First-principles data

Calculations on Cs2LiCeBr6 (Fm-3m) with r2SCAN+U yield a net magnetization of 0.033 T.